At the r2SCAN+rVV10 level, the NiSi2(111)–ML GaTe interface shows an unrelaxed work of separation W_sep of 0.295 J/m^2, an out-of-plane spacing between the 2D layer and the electrode of 3.29 Å, a contact work function of 4.79 eV and a vacuum level shift on adding the 2D layer of -0.343 eV.
According to r2SCAN+rVV10, the TiS2–ML PtS2 interface has an unrelaxed work of separation W_sep of 0.276 J/m^2, an out-of-plane spacing between the 2D layer and the electrode of 3.19 Å, a contact work function of 5.98 eV and a vacuum level shift on adding the 2D layer of -0.141 eV.
According to r2SCAN+rVV10, the Ta(111)–ML MoSSe (S side down) interface (remark: the sheet didn't stay whole) has an unrelaxed work of separation W_sep of 3.38 J/m^2, an out-of-plane spacing between the 2D layer and the electrode of 1.59 Å, a contact work function of 3.88 eV and a vacuum level shift on adding the 2D layer of 0.526 eV.
According to r2SCAN+rVV10, monolayer PtSe2 on TaC(100) has an unrelaxed work of separation W_sep of 1.17 J/m^2, an out-of-plane spacing between the 2D layer and the electrode of 2.73 Å, a contact work function of 3.65 eV and a vacuum level shift on adding the 2D layer of 1.01 eV.
According to r2SCAN+rVV10, monolayer α-In2Se3 (octahedral In down) on HfTe2 has an unrelaxed work of separation W_sep of 0.284 J/m^2, an out-of-plane spacing between the 2D layer and the electrode of 3.30 Å, a contact work function of 4.89 eV and a vacuum level shift on adding the 2D layer of -0.951 eV.
At the r2SCAN+rVV10 level, the Cr(110)–ML PbI2 interface (remark: the sheet didn't stay whole) shows an unrelaxed work of separation W_sep of 2.30 J/m^2, an out-of-plane spacing between the 2D layer and the electrode of 2.36 Å, a contact work function of 5.05 eV and a vacuum level shift on adding the 2D layer of -0.416 eV.
According to r2SCAN+rVV10, the Ir(100)–ML ZrS2 interface (remark: the sheet didn't stay whole) has an unrelaxed work of separation W_sep of 2.36 J/m^2, an out-of-plane spacing between the 2D layer and the electrode of 2.07 Å, a contact work function of 5.75 eV and a vacuum level shift on adding the 2D layer of -0.588 eV.
At the r2SCAN+rVV10 level, the Mo(110)–ML WSSe (S side down) interface shows an unrelaxed work of separation W_sep of 1.59 J/m^2, an out-of-plane spacing between the 2D layer and the electrode of 2.38 Å, a contact work function of 4.68 eV and a vacuum level shift on adding the 2D layer of -0.788 eV.
At the r2SCAN+rVV10 level, the RuAl(110)–ML α-In2Se3 (octahedral In down) interface (remark: the sheet didn't stay whole) shows an unrelaxed work of separation W_sep of 2.94 J/m^2, an out-of-plane spacing between the 2D layer and the electrode of 2.05 Å, a contact work function of 4.83 eV and a vacuum level shift on adding the 2D layer of -0.683 eV.
At the r2SCAN+rVV10 level, the PtTe–ML MoTe2 interface shows an unrelaxed work of separation W_sep of 0.343 J/m^2, an out-of-plane spacing between the 2D layer and the electrode of 3.58 Å, a contact work function of 4.77 eV and a vacuum level shift on adding the 2D layer of -0.123 eV.
At the r2SCAN+rVV10 level, the Os(0001)–ML PtS2 interface shows an unrelaxed work of separation W_sep of 1.97 J/m^2, an out-of-plane spacing between the 2D layer and the electrode of 2.21 Å, a contact work function of 5.50 eV and a vacuum level shift on adding the 2D layer of -0.117 eV.
According to r2SCAN+rVV10, the W(100)–ML WS2 interface has an unrelaxed work of separation W_sep of 1.93 J/m^2, an out-of-plane spacing between the 2D layer and the electrode of 2.30 Å, a contact work function of 4.21 eV and a vacuum level shift on adding the 2D layer of 0.334 eV.
According to r2SCAN+rVV10, the NbS2–ML arsenene interface has an unrelaxed work of separation W_sep of 0.299 J/m^2, an out-of-plane spacing between the 2D layer and the electrode of 3.22 Å, a contact work function of 6.27 eV and a vacuum level shift on adding the 2D layer of -0.818 eV.
According to r2SCAN+rVV10, monolayer SnS on PtTe2 has an unrelaxed work of separation W_sep of 0.356 J/m^2, an out-of-plane spacing between the 2D layer and the electrode of 3.24 Å, a contact work function of 4.40 eV and a vacuum level shift on adding the 2D layer of -0.186 eV.
According to r2SCAN+rVV10, the CoSi2(110)–ML arsenene interface (remark: the sheet didn't stay whole) has an unrelaxed work of separation W_sep of 1.58 J/m^2, an out-of-plane spacing between the 2D layer and the electrode of 2.31 Å, a contact work function of 5.07 eV and a vacuum level shift on adding the 2D layer of -0.770 eV.
At the r2SCAN+rVV10 level, monolayer MoS2 on NbN(100) shows an unrelaxed work of separation W_sep of 1.26 J/m^2, an out-of-plane spacing between the 2D layer and the electrode of 2.76 Å, a contact work function of 3.22 eV and a vacuum level shift on adding the 2D layer of 1.26 eV.